First-principles data

Calculations on SrCu3Ga2 (Cmcm) with r2SCAN meta-GGA yield a real part of the dielectric function at 633 nm of -11 and an imaginary part of the relative permittivity at 633 nm of 17.
Calculations on PdTi2S4 (Fd-3m) with r2SCAN meta-GGA yield a real part of the dielectric function at 633 nm of -2.4 and an imaginary part of the relative permittivity at 633 nm of 19.
With r2SCAN meta-GGA, we obtain for V4GaC2P (P-6m2) a real part of the dielectric function at 633 nm of 6.0 and an imaginary part of the relative permittivity at 633 nm of 20.
With r2SCAN meta-GGA, we obtain for Ba2Al3Si (Pmm2) a real part of the dielectric function at 633 nm of 6.4 and an imaginary part of the relative permittivity at 633 nm of 13.
Calculations on SrCaGa (Pnma) with r2SCAN meta-GGA yield a real part of the dielectric function at 633 nm of -8.3 and an imaginary part of the relative permittivity at 633 nm of 8.1.
With r2SCAN meta-GGA, we obtain for TiRh5In4 (P4/mmm) a real part of the dielectric function at 633 nm of 3.4 and an imaginary part of the relative permittivity at 633 nm of 17.
Calculations on Sr2PtBr (P21/m) with r²SCAN+rVV10 yield a real part of the dielectric function at 633 nm of 4.2 and an imaginary part of the relative permittivity at 633 nm of 6.6.
Calculations on RuRhPt (Imm2) with r2SCAN meta-GGA yield a real part of the dielectric function at 633 nm of -33 and an imaginary part of the relative permittivity at 633 nm of 39.